Simulation summary

According to vdW-DF-cx, 1T-platinum disulfide (remark: doubtful: it relaxed to a cell whose proportions differ from the given one's by over 8%) has a theoretical E_gap (HOMO-LUMO) of 0.015 eV.